* ordered Ba0.5Sr0.5O2 (C2/m): r2SCAN formation energy -2.1 eV per atom
* Yb3SiO(010) (Pnma): r2SCAN+rVV10 surface energy 1.1 J/m²
* ZnReSiO2N2 (Cm): PBEsol bulk modulus 256 GPa
* Lu6Os6Ga16Si (R3m): r2SCAN formation energy -0.5 eV per atom
* cubic spinel Zn2GeO4 (Fd-3m), interstitial H: a hydrogen-like model (on r2SCAN's band mass) (remark: a hydrogen-like estimate) defect's donor level, below the conduction-band bottom 0.03 eV, defect's deepest level, from the nearer band edge 0.03 eV
* SrNb2O4 (Pmm2): the study of doping limits (r2SCAN, against HSE06's band edges) n-type doping limit below the conduction-band bottom 0.41 eV, p-type doping limit above the valence-band top -1.47 eV
* Mg3Te2Se (Cc): HSEsol volume 30 Å³ per atom
* Ba23Sr6CuO30 (P1): PBE0 calculated band gap 3.3 eV
* lacunar spinel GaV4Se8 (F-43m): r2SCAN density 5.67 g/cm³, energy above competing phases 2 meV/atom, cohesive energy 4.13 eV/atom, states at Fermi level 0.06 per eV per atom
* SrTe2O7 (P2/c): r2SCAN volume 14 Å³ per atom
* LaIr2Al9 (P6/mmm), (10-11) surface: r2SCAN work function 3.9 eV
* Mg2Al2Te2Se3 (P-3m1): r2SCAN+rVV10 formation energy -1.0 eV per atom